{"compound": "the gas-phase reaction Sb(SiMe3)3 + HF → Sb(SiMe3)2F + SiHMe3", "method": "CCSD(T)//PBE0-D3(BJ)", "remark": "not checked against measurements; the barrier from the reactants' complex may be much higher", "one-step activation enthalpy at 298 K relative to the separated reactants [kJ/mol]": 205.5}
{"compound": "gas-phase reaction ZnCl(OiPr) → ZnHCl + Me2CO", "method": "CCSD(T)//PBE0-D3(BJ)", "remark": "not checked against measurements", "enthalpy of activation at 298 K (one step) [kJ/mol]": 130.6}
{"compound": "gas-phase abstraction Rh(Me-amd)(CO)2 + H → Rh(CH3NC(CH2)NCH3)(CO)2 + H2", "system": "Me-amd: N,N'-dimethylacetamidinate", "method": "PBE0-D3(BJ)//ωB97X-D3(BJ)", "remark": "the same calculation in ωB97M-V missed its lab check on activation energies", "298 K activation enthalpy for the doublet channel measured from the separated-reactant asymptote [kJ/mol]": 18.0}
{"compound": "gas-phase abstraction pathway from TiI₄ + H to TiI₃ + HI", "method": "CCSD(T)//ωB97X-D3(BJ)", "remark": "the same calculation in ωB97M-V missed its lab check on activation energies; its basis overbinds saddles with such heavy atoms, so the barrier is probably too low", "298 K activation enthalpy for the doublet channel measured from the separated-reactant asymptote [kJ/mol]": -0.7}
{"compound": "the gas-phase reaction Pt(MeCp)Me3 + H2O → PtMe3(OH) + MeCpH", "method": "PBE0-D3(BJ)", "remark": "not checked against measurements; the saddle lies below the separated products; the barrier from the reactants' complex may be much higher", "one-step activation enthalpy at 298 K relative to the separated reactants [kJ/mol]": 85.8, "S(TS) − ΣS(separated reactants) at 298 K and 1 bar, one step [J/(mol K)]": -161}
{"compound": "gas-phase reaction Co(MeCp)2 + HF → Co(MeCp)F + MeCpH", "method": "CCSD(T)//PBE0-D3(BJ)", "remark": "not checked against measurements; the saddle lies below the separated products; a ground state's spin is unsure; a large T1 diagnostic; the products need a change of spin; the barrier from the reactants' complex may be much higher", "one-step activation enthalpy at 298 K relative to the separated reactants [kJ/mol]": 118.9}
{"compound": "gas-phase reaction Ni(dmamp)2 + H2O → Ni(OH)(dmamp) + Hdmamp", "system": "dmamp: 1-dimethylamino-2-methyl-2-propoxo", "method": "ωB97M-V//PBE0-D3(BJ)", "remark": "not checked against measurements; the saddle lies below the separated products; a ground state's spin is unsure; spin-contaminated; the products need a change of spin; the barrier from the reactants' complex may be much higher", "one-step activation enthalpy at 298 K relative to the separated reactants [kJ/mol]": 31.9, "one-step Gibbs free energy barrier at 298 K and 1 bar relative to the separated reactants [kJ/mol]": 76, "one-step Gibbs free energy barrier at 500 K and 1 bar relative to the separated reactants [kJ/mol]": 107, "one-step Gibbs free energy barrier at 700 K and 1 bar relative to the separated reactants [kJ/mol]": 137}
{"compound": "exchange reaction TiBr₄(g) + SiH₂Cl₂(g) → TiBr₃Cl(g) + SiH₂BrCl(g)", "method": "PW6B95-D3(BJ)//ωB97X-D3(BJ)", "remark": "not checked against measurements", "298 K activation enthalpy for the singlet channel measured from the separated-reactant asymptote [kJ/mol]": 92.9}
{"compound": "gas-phase reaction La(NMe2)3 → LaH(NMe2)2 + MeN=CH2", "method": "ωB97M-V//PBE0-D3(BJ)", "remark": "not checked against measurements; the saddle lies below the separated products", "enthalpy of activation at 298 K (one step) [kJ/mol]": 107.1, "Gibbs free energy of activation at 298 K and 1 bar (one step) [kJ/mol]": 105, "Gibbs free energy of activation at 500 K and 1 bar (one step) [kJ/mol]": 104, "Gibbs free energy of activation at 700 K and 1 bar (one step) [kJ/mol]": 103}
{"compound": "gas-phase reaction HfCpCl3 + Si(OCH3)(OSiH3)3 → Hf(OSi(OSiH3)3)CpCl2 + CH3Cl", "system": "second reactant: a molecular model of a methoxy group; surface modeled: silica", "method": "ωB97M-V//ωB97X-D3(BJ)", "remark": "not checked against measurements", "298 K activation enthalpy for the singlet channel measured from the separated-reactant asymptote [kJ/mol]": 171.4}
{"compound": "gas-phase reaction CH3CH2SH + Si(NH2)(OSiH3)3 → NH3 + Si(OSiH3)3(SCH2CH3)", "system": "second reactant: a molecular model of an amino group on oxide; surface modeled: silicon oxynitride", "method": "ωB97M-V//ωB97X-D3(BJ)", "remark": "not checked against measurements", "298 K activation enthalpy for the singlet channel measured from the separated-reactant asymptote [kJ/mol]": 97.3}
{"compound": "gas-phase reaction SbH2(NEt2) → SbH2(NHEt) + C2H4", "method": "PBE0-D3(BJ)", "remark": "not checked against measurements", "enthalpy of activation at 298 K (one step) [kJ/mol]": 245.0, "molar entropy of activation for one step at 298 K and 1 bar [J/(mol K)]": -1}
{"compound": "gas-phase reaction In(OtBu) → In(OH) + Me2C=CH2", "method": "r2SCAN-D4//PBE0-D3(BJ)", "remark": "not checked against measurements", "enthalpy of activation at 298 K (one step) [kJ/mol]": 240.2}
{"compound": "gas-phase reaction In(OiPr)3 → In(OH)(OiPr)2 + propene", "method": "ωB97M-V//PBE0-D3(BJ)", "remark": "not checked against measurements", "enthalpy of activation at 298 K (one step) [kJ/mol]": 253.8, "Gibbs free energy of activation at 298 K and 1 bar (one step) [kJ/mol]": 246, "Gibbs free energy of activation at 500 K and 1 bar (one step) [kJ/mol]": 241, "Gibbs free energy of activation at 700 K and 1 bar (one step) [kJ/mol]": 235}
{"compound": "gas-phase reaction PdCp2 + H2O → PdCp(OH) + CpH", "method": "CCSD(T)//PBE0-D3(BJ)", "remark": "not checked against measurements; the saddle lies below the separated products; a ground state's spin is unsure; the barrier from the reactants' complex may be much higher", "one-step activation enthalpy at 298 K relative to the separated reactants [kJ/mol]": 127.9}
{"compound": "gas-phase reaction GeH3Br → GeH2 + HBr", "method": "ωB97M(2)//ωB97M-V", "remark": "not checked against measurements; the saddle lies below the separated products", "enthalpy of activation at 298 K (one step) [kJ/mol]": 223.7}